Calculated properties

Task: estimate the r²SCAN result for AlB4N4P (space group R3m, No. 160) (+1.2% shear strain between [11-20] and [1-100]).
Answer: lowest q = 0 optical phonon frequency ν_opt (minus sign if imaginary) 170.3 cm^-1

Q: What does GGA-PBEsol give for La2Ge2Se (space group R-3m) (+2.25% shear strain between [0001] and [11-20])?
A: The lowest q = 0 optical phonon frequency ν_opt (minus sign if imaginary) is 91.93 cm^-1.

Q: What does HSE06 give for φ-AgIn2 (-4.5% biaxial strain in the (110) plane, other dimensions held)?
A: The lowest q = 0 optical phonon frequency ν_opt (minus sign if imaginary) is 56.91 cm^-1.

Q: What does HSE03 give for TiSi2-type titanium digermanide (+1% biaxial strain in the (001) plane)?
A: The lowest q = 0 optical phonon frequency ν_opt (minus sign if imaginary) is 89.78 cm^-1.

Task: estimate the r²SCAN result for Tl3ClBr2 (space group Immm).
Answer: lowest q = 0 optical phonon frequency ν_opt (minus sign if imaginary) 17.85 cm^-1, mean high-frequency relative permittivity 4.374 and directionally averaged long-wavelength refractive index 2.091

Task: estimate the PET-OMAD-S (machine-learned potential) result for LiZnSn (space group F-43m).
Answer: lowest q = 0 optical phonon frequency ν_opt (minus sign if imaginary) 99.38 cm^-1

Q: What does SevenNet-l3i5 (machine-learned potential) give for RhCuTe4 (space group P2/m, No. 10) (-1.6% uniaxial strain along [100])?
A: The lowest q = 0 optical phonon frequency ν_opt (minus sign if imaginary) is 36.74 cm^-1.

Q: What does EAM (force field) give for Fe2CoPd3 (space group P2/m, No. 10)?
A: The lowest q = 0 optical phonon frequency ν_opt (minus sign if imaginary) is 72.43 cm^-1.

Task: estimate the GGA-PBEsol result for W (space group Pm-3n) (-0.5% uniaxial strain along [110]).
Answer: lowest q = 0 optical phonon frequency ν_opt (minus sign if imaginary) 99.98 cm^-1

Task: estimate the r²SCAN result for Cd3Pt4Li (space group I4/mmm, No. 139).
Answer: lowest q = 0 optical phonon frequency ν_opt (minus sign if imaginary) 66.03 cm^-1

Task: estimate the r²SCAN result for NbCrN (space group P4/nmm, No. 129) (+4.5% shear strain between [100] and [001]).
Answer: lowest q = 0 optical phonon frequency ν_opt (minus sign if imaginary) 141.3 cm^-1

Q: What does r²SCAN give for Zr2Co2Ag (space group Immm, No. 71) (-0.75% biaxial strain in the (001) plane)?
A: The lowest q = 0 optical phonon frequency ν_opt (minus sign if imaginary) is 109.4 cm^-1.

Task: estimate the PET-OMAD-S (machine-learned potential) result for CuGeSb (space group P2_13, No. 198).
Answer: lowest q = 0 optical phonon frequency ν_opt (minus sign if imaginary) 56.57 cm^-1

Q: What does r²SCAN give for MgZn3Se3Te (space group Amm2) (-1.5% biaxial strain in the (001) plane)?
A: The lowest q = 0 optical phonon frequency ν_opt (minus sign if imaginary) is 48.70 cm^-1, the mean high-frequency relative permittivity is 6.153 and the directionally averaged long-wavelength refractive index is 2.481.

Task: estimate the B3LYP result for ordered Al0.5Ga1.5Se3 (space group P1, No. 1) (on the lattice of AlGa3S6).
Answer: lowest q = 0 optical phonon frequency ν_opt (minus sign if imaginary) 54.89 cm^-1

Q: What does r²SCAN give for Ca2AuAs (space group Fm-3m)?
A: The lowest q = 0 optical phonon frequency ν_opt (minus sign if imaginary) is 65.87 cm^-1, the average lattice thermal conductivity at 300 K is 1.443 W/mK and the Tr(κ_L)/3 at 300 K with zero isotopic mass variance is 1.446 W/mK.